Calculated properties

When the cesium manganese chloride Cs3MnCl5 [I4/mcm] is calculated with r²SCAN+U+rVV10, the B/G is 1.77, the vl is 2.86 km s⁻¹, the transverse wave speed cT is 1.62 km s⁻¹, the average sound speed v_avg is 1.81 km s⁻¹, the Debye temperature is 166 K and the minimal lattice thermal conductivity (k_min) is 0.33 W m⁻¹ K⁻¹. When ZrTaMoIr intermetallic [F-43m] is calculated with DFT-r2SCAN (remark: metallic, and in good metals electrons carry most of the heat), the B/G is 2.11, the vl is 5.24 km s⁻¹, the transverse wave speed cT is 2.82 km s⁻¹, the average sound speed v_avg is 3.15 km s⁻¹, the Debye temperature is 365 K and the minimal lattice thermal conductivity (k_min) is 0.92 W m⁻¹ K⁻¹. When Pt2As2O7 [Fd-3m] is calculated with DFT-r2SCAN, the B/G is 2.07, the vl is 6.29 km s⁻¹, the transverse wave speed cT is 3.41 km s⁻¹, the average sound speed v_avg is 3.81 km s⁻¹, the Debye temperature is 504 K and the minimal lattice thermal conductivity (k_min) is 1.4 W m⁻¹ K⁻¹. We ran DFT-r2SCAN on the platinum tin telluride PtSnTe [P213] and found that its B/G is 1.75, its vl is 4.24 km s⁻¹, its transverse wave speed cT is 2.41 km s⁻¹, its average sound speed v_avg is 2.68 km s⁻¹, its Debye temperature is 279 K and its minimal lattice thermal conductivity (k_min) is 0.62 W m⁻¹ K⁻¹. We ran r²SCAN+rVV10 on La6Ge2Te3S [C2/m] (remark: metallic, and in good metals electrons carry most of the heat) and found that its B/G is 1.78, its vl is 4.23 km s⁻¹, its transverse wave speed cT is 2.40 km s⁻¹, its average sound speed v_avg is 2.67 km s⁻¹, its Debye temperature is 252 K and its minimal lattice thermal conductivity (k_min) is 0.50 W m⁻¹ K⁻¹. We ran DFT-r2SCAN on Y2Zn5Ga3 intermetallic [P-4m2] (remark: metallic, and in good metals electrons carry most of the heat) and found that its B/G is 2.06, its vl is 4.62 km s⁻¹, its transverse wave speed cT is 2.51 km s⁻¹, its average sound speed v_avg is 2.80 km s⁻¹, its Debye temperature is 319 K and its minimal lattice thermal conductivity (k_min) is 0.78 W m⁻¹ K⁻¹. When Sc7Ge2Te2 [Imm2] is calculated with DFT-r2SCAN (remark: metallic, and in good metals electrons carry most of the heat), the B/G is 1.79, the vl is 5.30 km s⁻¹, the transverse wave speed cT is 3.00 km s⁻¹, the average sound speed v_avg is 3.34 km s⁻¹, the Debye temperature is 352 K and the minimal lattice thermal conductivity (k_min) is 0.79 W m⁻¹ K⁻¹. When the zinc titanium oxide Zn2Ti3O8 [R-3m] is calculated with DFT-r2SCAN, the B/G is 2.62, the vl is 7.16 km s⁻¹, the transverse wave speed cT is 3.60 km s⁻¹, the average sound speed v_avg is 4.04 km s⁻¹, the Debye temperature is 538 K and the minimal lattice thermal conductivity (k_min) is 1.6 W m⁻¹ K⁻¹. We ran DFT-r2SCAN on La2MgO2Se2 [P-4m2] and found that its B/G is 1.82, its vl is 4.71 km s⁻¹, its transverse wave speed cT is 2.65 km s⁻¹, its average sound speed v_avg is 2.95 km s⁻¹, its Debye temperature is 314 K and its minimal lattice thermal conductivity (k_min) is 0.71 W m⁻¹ K⁻¹. When TiMnP [Pnma] is calculated with DFT-r2SCAN (remark: metallic, and in good metals electrons carry most of the heat), the B/G is 1.35, the vl is 7.57 km s⁻¹, the transverse wave speed cT is 4.62 km s⁻¹, the average sound speed v_avg is 5.11 km s⁻¹, the Debye temperature is 648 K and the minimal lattice thermal conductivity (k_min) is 1.7 W m⁻¹ K⁻¹. We ran r²SCAN+rVV10 on the barium titanium selenide Ba2TiSe5 [P21/c] and found that its B/G is 1.85, its vl is 3.59 km s⁻¹, its transverse wave speed cT is 2.01 km s⁻¹, its average sound speed v_avg is 2.24 km s⁻¹, its Debye temperature is 218 K and its minimal lattice thermal conductivity (k_min) is 0.45 W m⁻¹ K⁻¹. We ran DFT-r2SCAN on SrAl4Sb2O12 [I4/m] and found that its B/G is 2.88, its vl is 6.83 km s⁻¹, its transverse wave speed cT is 3.33 km s⁻¹, its average sound speed v_avg is 3.74 km s⁻¹, its Debye temperature is 499 K and its minimal lattice thermal conductivity (k_min) is 1.5 W m⁻¹ K⁻¹. We ran DFT-r2SCAN on the neodymium molybdenum carbide Nd2MoC2 [P42/mnm] (remark: metallic, and in good metals electrons carry most of the heat) and found that its B/G is 1.89, its vl is 5.37 km s⁻¹, its transverse wave speed cT is 2.99 km s⁻¹, its average sound speed v_avg is 3.33 km s⁻¹, its Debye temperature is 381 K and its minimal lattice thermal conductivity (k_min) is 0.93 W m⁻¹ K⁻¹. When the magnesium iron oxide Mg3Fe2O7 [Cmc21] is calculated with r²SCAN+U, the B/G is 2.04, the vl is 7.93 km s⁻¹, the transverse wave speed cT is 4.32 km s⁻¹, the average sound speed v_avg is 4.82 km s⁻¹, the Debye temperature is 671 K and the minimal lattice thermal conductivity (k_min) is 2.0 W m⁻¹ K⁻¹. When K2Nd(NO3)5·2H2O [Fdd2] is calculated with DFT-r2SCAN, the B/G is 2.31, the vl is 3.74 km s⁻¹, the transverse wave speed cT is 1.96 km s⁻¹, the average sound speed v_avg is 2.19 km s⁻¹, the Debye temperature is 281 K and the minimal lattice thermal conductivity (k_min) is 0.79 W m⁻¹ K⁻¹. When AuZn5 intermetallic [P-62m] is calculated with DFT-r2SCAN (remark: metallic, and in good metals electrons carry most of the heat), the B/G is 2.02, the vl is 4.30 km s⁻¹, the transverse wave speed cT is 2.35 km s⁻¹, the average sound speed v_avg is 2.62 km s⁻¹, the Debye temperature is 320 K and the minimal lattice thermal conductivity (k_min) is 0.84 W m⁻¹ K⁻¹.